Simulation summary

GeSi2N4 (space group Pm), B-on-Ge substitution (site 1 of 2), 1/4 substitution / DFT (PBEsol) (remark: doubtful: the moment doesn't fit the electron count, so bands are partly filled on this k-mesh) / net μ_spin per cell: 0.630 μB / largest single-site spin moment (m_max): 0.189 μB
MgO (space group Fm-3m), In substituting for Mg, 1 in 16 / DFT (PBEsol) (remark: doubtful) / net μ_spin per cell: 0.406 μB / largest single-site spin moment (m_max): 0.120 μB